## intermetallic NiSn4 (I4/mmm, #139), (001) plane strained biaxially by -1.2%
SCAN results
N(E) within ~0.2 eV of EF: 0.437 states/eV per atom

## TaZr2MoP4 (tantalum zirconium molybdenum phosphide) (Pmm2, #25)
HSE06 results
N(E) within ~0.2 eV of EF: 0.353 states/eV per atom

## intermetallic ZrTiZn (I4mm, #107)
r2SCAN+SOC results
N(E) within ~0.2 eV of EF: 0.935 states/eV per atom
average band velocity magnitude at EF: 2.950 10⁵ m/s

## BeCdGe2Bi4 (I-4)
HSE06 results
N(E) within ~0.2 eV of EF: 0.044 states/eV per atom

## V2Rh3 (Immm), at 12 GPa
HSE06 results
N(E) within ~0.2 eV of EF: 0.652 states/eV per atom

## BaIrRhC2 (I-4m2)
LDA (VWN) results
N(E) within ~0.2 eV of EF: 0.212 states/eV per atom

## AsGa4PSb2 (R3m, #160), at p = 1.5 GPa
PBEsol results
N(E) within ~0.2 eV of EF: 0.034 states/eV per atom

## Cd2Mg2S3Te (Cmmm, #65)
AM05 results
N(E) within ~0.2 eV of EF: 0.099 states/eV per atom

## GeN2PTi4 (P-6m2, #187)
HSE06 results
N(E) within ~0.2 eV of EF: 0.324 states/eV per atom

## TiHf2NbC4 (titanium hafnium niobium carbide) (Pmm2, #25)
HISS results
N(E) within ~0.2 eV of EF: 0.153 states/eV per atom

## intermetallic Mg2AuRh (Fm-3m, #225), at the lattice parameters of Mg2AuAg
PBEsol results
N(E) within ~0.2 eV of EF: 0.521 states/eV per atom
average band velocity magnitude at EF: 5.964 10⁵ m/s
directionally averaged bare plasma frequency: 6.281 eV
direction-averaged ρλ: 8.950 10⁻¹⁶ Ω m²

## intermetallic Ag5In (R32, #155)
r2SCAN+SOC results
N(E) within ~0.2 eV of EF: 0.250 states/eV per atom

## PtAlGe (platinum aluminum germanide) (F-43m, #216), at the lattice parameters of PtAlSn
OFR2 results
N(E) within ~0.2 eV of EF: 0.369 states/eV per atom
average band velocity magnitude at EF: 8.438 10⁵ m/s

## ScAlSi (scandium aluminum silicide) (Cmcm, #63)
WC results
N(E) within ~0.2 eV of EF: 0.320 states/eV per atom

## intermetallic Cu3Ni3Sn2 (Fmmm, #69)
r2SCAN results
N(E) within ~0.2 eV of EF: 0.539 states/eV per atom

## Mg5Zn (R32)
PBEsol results
N(E) within ~0.2 eV of EF: 0.326 states/eV per atom
directionally averaged bare plasma frequency: 6.688 eV
Drude ħω_p (ab-plane component): 6.395 eV
free-carrier plasma energy in the c direction: 7.237 eV
direction-averaged ρλ: 11.75 10⁻¹⁶ Ω m²
in-plane ρ0 × λ (⊥ c): 12.61 10⁻¹⁶ Ω m²

## intermetallic ScAgCuIn (F-43m, #216)
PBEsol results
N(E) within ~0.2 eV of EF: 0.381 states/eV per atom
average band velocity magnitude at EF: 5.987 10⁵ m/s
polycrystalline shear modulus in the Voigt-Reuss-Hill approximation: 36.41 GPa
VRH-averaged elastic modulus E: 97.92 GPa
second-order elastic constant C11: 124.2 GPa
second-order elastic constant C12: 95.45 GPa

## intermetallic Zr2Ru (P-3m1, #164), at the lattice parameters of Ta2Ru
WC results
N(E) within ~0.2 eV of EF: 1.072 states/eV per atom

## intermetallic NiCuAl (Cmcm, #63)
LDA results
N(E) within ~0.2 eV of EF: 0.278 states/eV per atom

## L10 PtV, biaxially strained by +4.5% in the (100) plane, cell otherwise fixed
HSE12s results
N(E) within ~0.2 eV of EF: 0.508 states/eV per atom
average band velocity magnitude at EF: 6.241 10⁵ m/s
elastic strain energy: 107.7 meV per atom
average in-plane normal stress (+ tensile, − compressive): 24.79 GPa

## La4N3 (lanthanum nitride) (Pm-3m, #221)
SCAN+rVV10 results
N(E) within ~0.2 eV of EF: 0.316 states/eV per atom

## Ca2HfP3SbZr (Pm, #6)
r2SCAN+rVV10 results
N(E) within ~0.2 eV of EF: 0.141 states/eV per atom

## NaMoCl6 (R-3)
LDA results
N(E) within ~0.2 eV of EF: 0.719 states/eV per atom
spin polarisation in the vicinity of the Fermi level: 92.91 %
maximum local spin moment: 0.809 μ_B

## C2Mo4SiZn (P-6m2, #187), at the lattice parameters of Mo4ZnGaC2
HSE06 results
remark: doubtful: the average over energy may be far from the value at the Fermi level itself, and can even change the other way
N(E) within ~0.2 eV of EF: 0.362 states/eV per atom

## AgZr (P-3m1)
r2SCAN results
N(E) within ~0.2 eV of EF: 0.770 states/eV per atom
directionally averaged bare plasma frequency: 4.003 eV
Drude ħω_p (ab-plane component): 4.288 eV
free-carrier plasma energy in the c direction: 3.361 eV
direction-averaged ρλ: 15.40 10⁻¹⁶ Ω m²
in-plane ρ0 × λ (⊥ c): 12.86 10⁻¹⁶ Ω m²

## CsCl-type LiPd (Pm-3m), +1% biaxial strain in the (111) plane
LDA results
N(E) within ~0.2 eV of EF: 0.350 states/eV per atom
average band velocity magnitude at EF: 7.745 10⁵ m/s
elastic strain energy: 1.202 meV per atom
average in-plane normal stress (+ tensile, − compressive): 1.807 GPa

## Ta2WMoN4 (tantalum tungsten molybdenum nitride) (Amm2, #38)
rev-vdW-DF2 results
N(E) within ~0.2 eV of EF: 0.408 states/eV per atom

## GeSiSn2 (Pmm2, #25), biaxially strained by +1.5% in the (001) plane, cell otherwise fixed
r2SCAN results
N(E) within ~0.2 eV of EF: 0.041 states/eV per atom
elastic strain energy: 4.978 meV per atom
average in-plane normal stress (+ tensile, − compressive): 1.843 GPa

## BP2Ru3Ti3 (P-62m, #189)
r2SCAN+SOC results
N(E) within ~0.2 eV of EF: 0.630 states/eV per atom

## intermetallic LaYInGa (P4mm, #99)
vdW-DF3-opt2 results
N(E) within ~0.2 eV of EF: 0.620 states/eV per atom
average band velocity magnitude at EF: 3.618 10⁵ m/s

## SnP (tin phosphide) (R-3m, #166)
r2SCAN+D3(BJ) results
N(E) within ~0.2 eV of EF: 0.039 states/eV per atom

## intermetallic Nb2Pt (I4/mcm, #140), at p = 6 GPa
r2SCAN results
N(E) within ~0.2 eV of EF: 0.864 states/eV per atom